| Crystal | Method | Remark | Germanium 3d5/2 ionisation energy (interior line, approx. 6 Å below the surface, relative to vacuum, calibrated against a single measured line) [eV] |
|---|---|---|---|
| Cl-terminated Ge(100)-(2×1) (one Cl per dimer atom) | HSE06 ΔSCF on r2SCAN+rVV10 geometries | a 3p hole stands in for the 3d one | 35.37 |